First-principles data

compound & symmetry & system & functional & net spin moment of the cell [μB] & largest spin moment on one atom [μB] \\
\hline
monoclinic Ba$_{2}$SrCaO$_{4}$ & P2/m, No. 10 & V$_{\mathrm{Ba}}^{0}$ (site 1 of 2), 32-atom host supercell & GGA-PBEsol & 2 & 0.220 \\
rhombohedral Cd$_{5}$ZnS$_{3}$Se$_{3}$ & R3, No. 146 & Sb$_{\mathrm{Se}}$ (site 3 of 3), on 1 of 12 sublattice sites & r²SCAN & 1 & 0.272 \\
rhombohedral Nb$_{2}$Mo$_{2}$O$_{11}$ & R-3m, No. 166 & vanadium atom occupying a Mo lattice site, on 1 of 4 sublattice sites & r²SCAN+D3(BJ)-ATM & 1 & 0.165 \\
rhombohedral CaCdC$_{2}$O$_{6}$ & R-3, No. 148 & Ag$_{\mathrm{Ca}}$, on 1 of 4 sublattice sites & GGA-PBEsol & 1 & 0.369 \\